1. MnCoZn4 (P4/mmm, No. 123): HSE06 calculated bandgap energy 0.00 eV
2. Mn2InC2 (Cmmm, No. 65): HSE06 (remark: not the ground state; doubtful) softest optical mode frequency at q = 0 (negative if unstable) 36.07 cm^-1